Calculated properties

TaFeBa2O6 (space group No. 123), +4.5% shear strain between [001] and [110] by LDA => density of states within about 0.2 eV of the Fermi energy 0.264 states/eV per atom, spin polarisation near the Fermi level -42.25 %, maximum site-projected spin moment 2.731 μB, total energy per atom referenced to zero strain 8.888 meV atom⁻¹, shear stress 4.978 GPa
MnCoF2Cl2 (space group Cmmm) by PBEsol => net spin moment 0.33 Bohr magnetons per atom
c-BN, +2.4% uniaxial strain along [110], other dimensions held by PBE => total energy per atom referenced to zero strain 9.298 meV atom⁻¹, uniaxial stress (+ tensile, − compressive) 20.19 GPa
Sc2BiTiO6 (space group No. 146), on the lattice of TiBiFe2O6 by PBE => net spin moment 0.10 Bohr magnetons per atom
La2ScAlO6 (space group R-3), +2% biaxial strain in the (0001) plane, other dimensions held by PBEsol => theoretical energy band gap 4.17 eV
Ba2SnPbO6 (space group P4/mmm), at 2.5 GPa by PBEsol => average volume per atom 14.7 A^3/atom
SrEuRu4Al6 (space group P6/mmm) by PBEsol => formation energy per atom -0.41 eV per atom
ReMo2TiS8 (space group No. 156) by r2SCAN => maximum site-projected spin moment 0.520 μB
PbGe2Se3 (space group No. 164), on the lattice of PbSn2Se3 by PBEsol => theoretical lowest direct bandgap 0.194 eV
AgAuSe (space group Cmcm) by PBEsol => average volume per atom 21.7 A^3/atom
TaSi5C6 (space group P3m1), -1.6% biaxial strain in the (11-20) plane by r2SCAN => density of states within about 0.4 eV of the Fermi energy 0.152 states/eV per atom, total energy per atom referenced to zero strain 9.706 meV atom⁻¹, direction-averaged in-plane stress σip (positive for tension) -8.906 GPa
BiCu2Ag (space group No. 216) by PET-OMat-S (machine-learned potential) => lowest zone-centre optic mode frequency (negative when imaginary) 49.88 cm-1